Calculated properties

Compound & Symmetry & Functional & Result \\
\hline
ScPtGaGe & Amm2, #38 & r2SCAN & Ga–Ge nearest-neighbor distance 2.54 Å; Pt–Ga nearest-neighbor distance 2.55 Å; Pt–Ge nearest-neighbor distance 2.57 Å; Sc–Pt nearest-neighbor distance 2.79 Å \\
TlSrSeBr & R3m, #160 & HSE06 & calculated smallest direct band-gap energy Eg,dir 3.09 eV; calculated band gap with SOC 2.92 eV; calculated lowest direct bandgap including spin-orbit interaction 2.92 eV \\
Mo2O5 & Pmmn & r2SCAN+U+rVV10 & shear modulus 47.9 GPa; elastic modulus (E) 127 GPa; Poisson's ratio 0.33; D_calc 4.75 g/cm³; bulk modulus under hydrostatic loading 116 GPa; universal elastic anisotropy index 1.3 \\
TiTaB4 & I-4m2, #119 & r2SCAN & bandwidth of hyperbolic dispersion 0.00 eV; average imaginary part of the interband relative permittivity (800–2500 nm) 43 \\